r2SCAN ΔSCF on r2SCAN+rVV10 geometries gives a surface O atom (bonded to Zn, and to Hf of the adsorbate; 0.6 Å above the adsorbate-free surface's top heavy atom) beside the adsorbed product of the step O-H* + Hf(NMe2)4 → O-Hf(NMe2)3* + HNMe2 on hydroxylated w-ZnO(0001) with a bridging OH coverage of 5.6 nm⁻² (adsorption density 0.92 nm⁻²) (remark: its lab check passed, but had no case like this; the slab has an unscreened polarization field; the slab's own field lowers the top's lines by roughly 0.2 eV against the substrate's; the product may have lower forms) an O 1s BE (vs. E$_{vac}$ of the adsorbate-free surface, one-point calibration to experiment) of 532.36 eV, an O 1s chemical shift referenced to the substrate's own O 1s line of -0.92 eV and an O 1s initial-state shift vs. the substrate line of -1.05 eV. HSE06 ΔSCF on r2SCAN+rVV10 geometries gives a surface O atom (bonded to Hf, and to C of the adsorbate; 0.6 Å above the adsorbate-free surface's top heavy atom) beside intact adsorbed Cr(CO)6 on hydroxylated monoclinic HfO$_{2}$(-111) surface (2.3 terminal OH/nm², 2.3 bridging OH/nm²) (adsorption density 0.76 nm⁻²) (remark: its lab check passed, but had no case like this; a bond of the surface opens; less sure, as electrons probably drifted into a level that the hole pulls down) an O 1s BE (vs. E$_{vac}$ of the adsorbate-free surface, one-point calibration to experiment) of 536.55 eV and an O 1s chemical shift referenced to the substrate's own O 1s line of 1.35 eV.